beta-Ga<sub>2</sub>O<sub>3</sub>, Ga vacancy adjacent to Hf incorporated on the Ga sublattice (V<sub>Ga</sub>–Hf<sub>Ga</sub>), Ga sites: CN = 4 to O, d<sub>avg</sub> = 1.84 Å, and CN = 4 to O, d<sub>avg</sub> = 1.84 Å, M = 2 μB (q = 0), 1 μB (q = -1) by r2SCAN (remark: it has rearranged away from the named sites; one charge is never the lowest (negative U); such energies were too low in their lab check) => vertical emission energy if radiative (electron capture at charge 0) 1.16 eV
α-Al<sub>2</sub>O<sub>3</sub>, Co incorporated on the Al sublattice (Co<sub>Al</sub>), total spin moment of 1 μB in the +1 charge state and 0 μB in the 0 charge state by DD-r2SCAN (remark: a lower electronic state was found; such values missed their lab check) => vertical emission energy if radiative (electron capture at charge +1) 7.41 eV, vertical photoionization energy (electron release from charge 0) 9.29 eV, vertical emission energy if radiative (hole capture at charge 0) 0.86 eV, vertical photoionization energy (hole release from charge +1) 2.73 eV
C [Fd-3m], Be-vacancy complex (V<sub>C</sub>–Be<sub>C</sub>), total spin moment of 2 μB in the -2 charge state and 1 μB in the -3 charge state by DD-r2SCAN (remark: an unsure charge correction; such values missed their lab check) => vertical emission energy if radiative (electron capture at charge -2) 0.32 eV, vertical photoionization energy (electron release from charge -3) 0.66 eV, vertical emission energy if radiative (hole capture at charge -3) 4.93 eV, vertical photoionization energy (hole release from charge -2) 5.26 eV
monoclinic ZrO<sub>2</sub> [P2<sub>1</sub>/c], Fe incorporated on the Zr sublattice (Fe<sub>Zr</sub>), total spin moment of 4 μB in the 0 charge state and 5 μB in the -1 charge state by HSE06 (remark: the spin is unsure; such energies were too low in their lab check) => vertical emission energy if radiative (electron capture at charge 0) 3.25 eV
baddeleyite-type HfO<sub>2</sub>, interstitial H adjacent to the O vacancy (H<sub>i</sub>–V<sub>O</sub>), O site surrounded by 3 Hf atoms averaging 2.08 Å away, m<sub>tot</sub>(q = +2) = 1 μB, m<sub>tot</sub>(q = +1) = 0 μB, q = +2 not in its ground-state configuration by HISS (remark: one charge is never the lowest (negative U); the pair isn't bound at some charges; such values missed their lab check) => vertical emission energy if radiative (electron capture at charge +2) 4.58 eV
HfZrO<sub>4</sub> [Pc], interstitial H adjacent to W incorporated on the Hf sublattice (H<sub>i</sub>–W<sub>Hf</sub>), total spin moment of 0 μB in the +3 charge state and 1 μB in the +2 charge state by HISS (remark: the pair isn't bound at some charges; the host also self-traps holes; such values missed their lab check) => vertical emission energy if radiative (hole capture at charge +2) 2.18 eV, vertical photoionization energy (hole release from charge +3) 4.35 eV
Si2N2O [Cmc21], Sc on Si's site, net spin 2 μB at charge +1 and 1 μB at charge 0 by HISS (remark: such values missed their lab check) => vertical emission energy if radiative (electron capture at charge +1) 5.79 eV, vertical photoionization energy (hole release from charge +1) 1.64 eV
ZnO, interstitial H adjacent to F incorporated on the O sublattice (H<sub>i</sub>–F<sub>O</sub>), total spin moment of 1 μB in the +1 charge state and 0 μB in the 0 charge state by r2SCAN (remark: one charge is never the lowest (negative U); the pair isn't bound at some charges; such energies were too low in their lab check) => vertical emission energy if radiative (electron capture at charge +1) 0.13 eV, vertical photoionization energy (hole release from charge +1) 1.13 eV
InGaZnO4 [P2/m], vacancy of In next to interstitial H, with its cations ordered, on the In site with 6 O neighbours at a mean 2.19 Å, net spin 2 μB at charge +2 and 1 μB at charge +1 by DD-r2SCAN (remark: the same atoms are lower as another defect; such values missed their lab check) => vertical emission energy if radiative (electron capture at charge +2) 0.62 eV, vertical photoionization energy (hole release from charge +2) 3.46 eV
beta-Si<sub>3</sub>N<sub>4</sub> [P6<sub>3</sub>/m], Mg incorporated on the Si sublattice adjacent to Hf incorporated on the Si sublattice (Mg<sub>Si</sub>–Hf<sub>Si</sub>), N↑ − N↓ equivalent to 1 μB at q = +1 and 0 μB at q = 0, higher-lying local minimum at q = 0 by HSE06 (remark: such energies were too low in their lab check) => vertical emission energy if radiative (electron capture at charge +1) 4.70 eV, vertical photoionization energy (hole release from charge +1) 1.06 eV
InP, native In interstitial (In<sub>i</sub>), total spin moment of 1 μB in the +2 charge state and 0 μB in the +1 charge state by HISS (remark: such values missed their lab check) => vertical emission energy if radiative (electron capture at charge +2) 0.47 eV, vertical photoionization energy (electron release from charge +1) 0.90 eV, vertical emission energy if radiative (hole capture at charge +1) 0.83 eV, vertical photoionization energy (hole release from charge +2) 1.26 eV
α-quartz SiO<sub>2</sub>, Ag incorporated on the Si sublattice (Ag<sub>Si</sub>), N↑ − N↓ equivalent to 1 μB at q = -2 and 0 μB at q = -3, higher-lying local minimum at q = -2 by HISS (remark: an unsure charge correction; such values missed their lab check) => vertical emission energy if radiative (electron capture at charge -2) 0.77 eV, vertical photoionization energy (electron release from charge -3) 4.02 eV, vertical emission energy if radiative (hole capture at charge -3) 4.95 eV, vertical photoionization energy (hole release from charge -2) 8.20 eV
BN [F-43m], Fe incorporated on the B sublattice (Fe<sub>B</sub>), N↑ − N↓ equivalent to 4 μB at q = +1 and 5 μB at q = 0, higher-lying local minimum at q = +1 by DD-r2SCAN (remark: a lower electronic state was found; such values missed their lab check) => vertical emission energy if radiative (electron capture at charge +1) 5.55 eV, vertical photoionization energy (electron release from charge 0) 6.40 eV, vertical emission energy if radiative (hole capture at charge 0) 0.28 eV, vertical photoionization energy (hole release from charge +1) 1.13 eV
zinc-blende GaP [F-43m], vanadium (V, which isn't a vacancy) on Ga's site, net spin 2 μB at charge 0 and 3 μB at charge -1 by HISS (remark: such values missed their lab check) => vertical emission energy if radiative (electron capture at charge 0) 0.70 eV, vertical photoionization energy (electron release from charge -1) 1.12 eV, vertical emission energy if radiative (hole capture at charge -1) 1.42 eV, vertical photoionization energy (hole release from charge 0) 1.84 eV
rutile TiO<sub>2</sub> [P4<sub>2</sub>/mnm], Hg incorporated on the Ti sublattice (Hg<sub>Ti</sub>), total spin moment of 0 μB in the +2 charge state and 1 μB in the +1 charge state by DD-r2SCAN (remark: one charge is never the lowest (negative U); depends on the cell's size; such values missed their lab check) => vertical emission energy if radiative (electron capture at charge +2) 1.50 eV, vertical photoionization energy (electron release from charge +1) 3.42 eV
GaN, N vacancy adjacent to Fe incorporated on the Ga sublattice (V<sub>N</sub>–Fe<sub>Ga</sub>), N↑ − N↓ equivalent to 5 μB at q = +3 and 4 μB at q = +2, higher-lying local minimum at q = +3 by HISS (remark: such values missed their lab check) => vertical emission energy if radiative (electron capture at charge +3) 3.50 eV, vertical photoionization energy (hole release from charge +3) 0.56 eV
3C-SiC [F-43m], Pt on Si's site, net spin 2 μB at charge 0 and 3 μB at charge -1 by r2SCAN (remark: the spin is unsure; such energies were too low in their lab check) => vertical emission energy if radiative (electron capture at charge 0) 0.05 eV, vertical photoionization energy (electron release from charge -1) 0.57 eV, vertical emission energy if radiative (hole capture at charge -1) 1.15 eV, vertical photoionization energy (hole release from charge 0) 1.67 eV
AlN, Al vacancy adjacent to Mg incorporated on the Al sublattice (V<sub>Al</sub>–Mg<sub>Al</sub>), total spin moment of 2 μB in the -2 charge state and 1 μB in the -3 charge state by DD-r2SCAN (remark: the pair isn't bound at some charges; such values missed their lab check) => vertical emission energy if radiative (electron capture at charge -2) 2.33 eV, vertical photoionization energy (electron release from charge -3) 4.00 eV, vertical emission energy if radiative (hole capture at charge -3) 2.65 eV, vertical photoionization energy (hole release from charge -2) 4.32 eV
argutite (GeO<sub>2</sub>), Tc incorporated on the Ge sublattice (Tc<sub>Ge</sub>), total spin moment of 3 μB in the 0 charge state and 2 μB in the -1 charge state by HISS (remark: such values missed their lab check) => vertical emission energy if radiative (electron capture at charge 0) 0.20 eV, vertical photoionization energy (electron release from charge -1) 1.72 eV, vertical emission energy if radiative (hole capture at charge -1) 3.32 eV, vertical photoionization energy (hole release from charge 0) 4.84 eV
MgO, C incorporated on the O sublattice (C<sub>O</sub>), total spin moment of 1 μB in the -1 charge state and 0 μB in the -2 charge state by DD-r2SCAN (remark: such values missed their lab check) => vertical emission energy if radiative (electron capture at charge -1) 1.23 eV, vertical photoionization energy (hole release from charge -1) 7.39 eV
Si, S substitutional adjacent to a S substitutional (S<sub>Si</sub>–S<sub>Si</sub>), total spin moment of 1 μB in the +1 charge state and 0 μB in the 0 charge state by r2SCAN (remark: depends on the cell's size; such energies were too low in their lab check) => vertical emission energy if radiative (electron capture at charge +1) 0.08 eV, vertical photoionization energy (electron release from charge 0) 0.11 eV, vertical emission energy if radiative (hole capture at charge 0) 0.67 eV, vertical photoionization energy (hole release from charge +1) 0.69 eV
bixbyite In<sub>2</sub>O<sub>3</sub> [Ia-3], In vacancy adjacent to Mo incorporated on the In sublattice (V<sub>In</sub>–Mo<sub>In</sub>), In sites: CN = 6 to O, d<sub>avg</sub> = 2.18 Å, and CN = 6 to O, d<sub>avg</sub> = 2.19 Å, M = 1 μB (q = +1), 0 μB (q = 0) by DD-r2SCAN (remark: one charge is never the lowest (negative U); the host also self-traps holes; such values missed their lab check) => vertical emission energy if radiative (hole capture at charge 0) 0.49 eV, vertical photoionization energy (hole release from charge +1) 2.84 eV
AlAs, As vacancy (V<sub>As</sub>), total spin moment of 1 μB in the +2 charge state and 0 μB in the +1 charge state by HSE06 (remark: one charge is never the lowest (negative U); such energies were too low in their lab check) => vertical emission energy if radiative (electron capture at charge +2) 1.21 eV, vertical photoionization energy (hole release from charge +2) 0.87 eV
rutile SnO<sub>2</sub> [P4<sub>2</sub>/mnm], Mn incorporated on the Sn sublattice (Mn<sub>Sn</sub>), total spin moment of 3 μB in the 0 charge state and 4 μB in the -1 charge state by DD-r2SCAN (remark: such values missed their lab check) => vertical emission energy if radiative (electron capture at charge 0) 0.11 eV, vertical photoionization energy (electron release from charge -1) 2.42 eV, vertical emission energy if radiative (hole capture at charge -1) 1.57 eV, vertical photoionization energy (hole release from charge 0) 3.88 eV